Calculated properties

When a free-standing 3.13 nm thick (100) film of RhAl [Pm-3m] (21 atomic layers, both faces Al-terminated, 300 K, current along [010], by projection on atomic spheres) is calculated with r²SCAN (remark: magnetic here, unlike the bulk, perhaps spuriously), the percentage of ballistic conductance due to states more than 75% localized within 5 Å of the surface is 7 %.
We ran r²SCAN on a free-standing 4.03 nm thick (111) film of Ag [Fm-3m] (17 atomic layers, 300 K, current along [10-1], by projection on atomic spheres) and found that its percentage of ballistic conductance due to states more than 75% localized within 5 Å of the surface is 0.0 %.
We ran r²SCAN on a free-standing (111) nanofilm (thickness 4.95 nm) of Al3Sc (scandium trialuminide) [Pm-3m] (21-layer slab at 300 K, current in the [10-1] direction, from site projections within atomic spheres) and found that its percentage of ballistic conductance due to states more than 75% localized within 5 Å of the surface is 6 %.
When a free-standing (0001) nanofilm (thickness 4.12 nm) of WC (tungsten monocarbide) [P-6m2] (29 atomic layers, W-terminated on both sides, T = 300 K, transport along [11-20], projected onto atomic spheres) is calculated with r²SCAN, the percentage of ballistic conductance due to states more than 75% localized within 5 Å of the surface is 26 %.
We ran r²SCAN on a free-standing (110) nanofilm (thickness 3.04 nm) of NiAl (nickel monoaluminide) [Pm-3m] (slab of 15 atomic layers, ordered F adlayer (8.6 atoms/nm²) on the top surface, 300 K, transport along [001], projected onto atomic spheres) and found that its percentage of ballistic conductance due to states more than 75% localized within 5 Å of the surface is 6 %.
We ran r²SCAN on a free-standing (10-10) nanofilm (thickness 3.08 nm) of MoP (molybdenum monophosphide) [P-6m2] (asymmetric slab of 22 atomic layers, P-terminated top surface, T = 300 K, transport along [0001], projected onto atomic spheres) and found that its percentage of ballistic conductance due to states more than 75% localized within 5 Å of the surface is 10 %.
When a free-standing 2.9 nm thick (110) film of Mo [Im-3m] (13 atomic layers, with 7.1 N atoms/nm² adsorbed in an ordered layer on the top face, 300 K, current along [1-1-1], by projection on atomic spheres) is calculated with r²SCAN, the percentage of ballistic conductance due to states more than 75% localized within 5 Å of the surface is 14 %.
We ran GGA-PBEsol on a free-standing (110) nanofilm (thickness 3.05 nm) of Pt (platinum) [Fm-3m] (22-layer slab at 300 K, current in the [1-10] direction, from site projections within atomic spheres) and found that its percentage of ballistic conductance due to states more than 75% localized within 5 Å of the surface is 4 %.
We ran GGA-PBEsol on a free-standing (110) nanofilm (thickness 3.99 nm) of CoAl (cobalt monoaluminide) [Pm-3m] (20-layer slab at 300 K, current in the [001] direction, from site projections within atomic spheres) and found that its percentage of ballistic conductance due to states more than 75% localized within 5 Å of the surface is 16 %.
When a free-standing 2.99 nm thick (0001) film of Ru [P63/mmc] (14 atomic layers, with 7.9 N atoms/nm² adsorbed in an ordered layer on the top face, 300 K, current along [11-20], by projection on atomic spheres) is calculated with r²SCAN, the percentage of ballistic conductance due to states more than 75% localized within 5 Å of the surface is 4 %.
When a free-standing 3.03 nm thick (110) film of Cu [Fm-3m] (24 atomic layers, 300 K, current along [1-10], by projection on atomic spheres) is calculated with r²SCAN, the percentage of ballistic conductance due to states more than 75% localized within 5 Å of the surface is 1 %.
When a free-standing (100) nanofilm (thickness 2.87 nm) of NiSi2 (nickel disilicide) [Fm-3m] (21 atomic layers, Si-terminated on both sides, T = 300 K, transport along [011], projected onto atomic spheres) is calculated with r²SCAN, the percentage of ballistic conductance due to states more than 75% localized within 5 Å of the surface is 30 %.
When a free-standing (111) nanofilm (thickness 3.99 nm) of CoSi2 (cobalt disilicide) [Fm-3m] (39 atomic layers thick, Si surface and Co subsurface layers 0.77 Å apart on each side before relaxation, [10-1] transport at 300 K, resolved by projection onto atom-centered spheres) is calculated with r²SCAN, the percentage of ballistic conductance due to states more than 75% localized within 5 Å of the surface is 4 %.
We ran r²SCAN on a free-standing (110) nanofilm (thickness 3.11 nm) of CuAl2 (copper dialuminide) [I4/mcm] (29-layer slab, Al-terminated on both sides, outermost Al–Al interlayer spacing 1.35 Å before relaxation, transport along [001] at 300 K, projected onto atomic spheres) and found that its percentage of ballistic conductance due to states more than 75% localized within 5 Å of the surface is 1 %.
We ran r²SCAN on a free-standing (111) nanofilm (thickness 3.11 nm) of Ir (iridium) [Fm-3m] (slab of 14 atomic layers, ordered H adlayer (7.8 atoms/nm²) on the top surface, 300 K, transport along [10-1], projected onto atomic spheres) and found that its percentage of ballistic conductance due to states more than 75% localized within 5 Å of the surface is 0.0 %.